DFT results

crystal, symmetry, theory, average on-site force constant of Zn [N/m], average on-site force constant of Al [N/m], average on-site force constant of S [N/m]
Zn3Al2S6, R3, DFT-r2SCAN, 113, 204, 158